Calculated properties

BaSrCu2O4 [Amm2]
functional: MACE-MPA-0 (machine-learned potential)
remark: without LO-TO splitting
highest optical phonon frequency at Γ: 557 cm-1